DFT results

RPBE-D3//r2SCAN+rVV10 gives H<sub>2</sub>S adsorbed on hydroxylated α-cristobalite SiO<sub>2</sub>(101) with 4.9 single Si–OH groups per nm² (not dissociated, surface concentration 0.61E14 cm-2) (remark: the same calculation in r2SCAN+rVV10 missed its lab check) an adsorption energy E<sub>ads</sub> (negative = exothermic) of -0.38 eV.
HISS predicts that O-site vacancy in a low-density amorphous InGaZnO<sub>4</sub> model (4.75 g/cm³) (168-atom model no. 4, E<sub>F</sub> = E<sub>CBM</sub>, chemical potential from ½O<sub>2</sub>) (remark: a learned potential made the glass; not checked against measurements) has an E<sub>form</sub> (q = +2, most stable site) of 3.54 eV.